Computed values

Formula  Space group  Case  Method  Remark  Result  expt.
AgYLaMg  P4mm  (1 1 0) face, 7.9 Å slab  SevenNet-0 (machine-learned potential)  -  surface energy γ 0.58 J m⁻²  -
MoTaSSe3  P3m1  neutral tantalum self-interstitial, supercell size: 48 atoms, reference: pure elements  DFT (LDA)  doubtful: it includes the strain energy of another functional's geometry  E_form -0.30 eV  -
AuY2P2O  C2/m  (1 1 0) face, 11.5 Å slab  DFT-r2SCAN  -  VBM depth below vacuum 3.42 eV  -
YAl3N4  Pm-3m  -  AM05  doubtful: it includes the strain energy of another functional's geometry  E_f -0.94 eV/atom  -
ZnN6  C2  Tl substituting for Zn, 1 in 4  DFT-PBEsol  -  cell length a 11.54 angstrom; lattice parameter b 5.737 angstrom; c-axis length 7.322 angstrom; doped-site bond distance d_avg, averaged over the 4 nearest neighbours 2.460 angstrom; ΔV_atom/V_atom 9.407 %  -
In4AlP4Sb  Imm2  (100) surface, 8.4 Å film  DFT-HSE06  -  computed band-gap energy 1.24 eV  -
Ga2InAs2Sb  I-4m2  (1 0 0) face, 8.4 Å slab  DFT-r2SCAN  -  VBM depth below vacuum 4.87 eV  -
BaMg2AuSi  I4mm  In substituting for Au, 1 in 5  AM05  -  average DOS within approximately ±0.4 eV of the Fermi level 0.403 states/eV per atom  -
HgK4P2  R-3m  (11-20) face, 14.0 Å slab  DFT-r2SCAN  -  computed direct band gap 0.810 eV  -
MoO2Cl2  -  N substituting for O (site 2 of 2) in a sheet, 25% N  DFT-HSE06  -  VBM depth below vacuum 8.32 eV  -
CsLiI2  Immm  -  PET-OMat-S (machine-learned potential)  -  E_f -1.50 eV/atom  -
rock salt yttrium mononitride  Fm-3m  strontium atom occupying an yttrium lattice site, doped with 3.7% strontium  DFT-HSE06  -  computed widest gap in the density of states around EF 1.158 eV; computed energy gap between occupied and unoccupied states 0.000 eV  undoped YN (Fm-3m): band gap 1.5 eV
Pd2HfTe6  P-3m1  selenium atom occupying a tellurium lattice site (site 2 of 3), 1 of 24 replaced  BEEF-vdW  -  average DOS within approximately ±0.4 eV of the Fermi level 0.513 states/eV per atom  -
YB6  Pm-3m  Mg substituting for Y, 1 in 8  DFT-r2SCAN  -  cell length a 4.098 angstrom; doped-site bond distance d_avg, averaged over the 24 nearest neighbours 3.087 angstrom; ΔV_atom/V_atom 0.690 %  -
Al16Pt7Ti6  Fm-3m  silver atom occupying a platinum lattice site (site 1 of 2), 1 of 7 replaced  DFT-PBEsol  -  energy of substitution 2.92 eV  -
AgCo2Sc5  Fmmm  neutral silver-on-cobalt antisite, 32-site supercell  HSE12s  -  average DOS within approximately ±0.4 eV of the Fermi level 0.780 states/eV per atom  -
Co4Sb4Te3S  P1  -  OFR2  doubtful: it includes the strain energy of another functional's geometry  enthalpy of mixing ΔH_mix from the P21/c end members CoSbS and CoSbTe 41.42 meV/atom  -
Ir4Ta2ScYSb4  Pm  -  DFT-r2SCAN  -  hole conductivity effective mass (directional harmonic mean) 0.680 mₑ  -
Al9Cu4Ni2  P-3m1  -  MS2  -  average DOS within approximately ±0.4 eV of the Fermi level 0.227 states/eV per atom  -
Hf2Ti5C2N5  P-1  neutral nitrogen vacancy (next to 6 Ti), 28-site supercell  r2SCAN+SOC  -  average DOS within approximately ±0.4 eV of the Fermi level 0.343 states/eV per atom  -
NiCo4  Immm  (0 0 1) face, 18.3 Å slab  GAM  doubtful: it includes the strain energy of another functional's geometry  surface energy γ 2.76 J m⁻²  -
MoTaTe4  Pmn21  -  rVV10  -  average volume per atom 27.1 Å³ per atom  -
Cr3Si-type PtV3  -  iron atom occupying a platinum lattice site, 1 of 8 replaced  DFT-r2SCAN  -  cell length a 4.764 angstrom; doped-site bond distance d_avg, averaged over the 12 nearest neighbours 2.598 angstrom; ΔV_atom/V_atom -1.229 %  -
AlPtNi12Cu2  I4/mmm  -  DFT-r2SCAN  -  E_f -0.10 eV/atom  -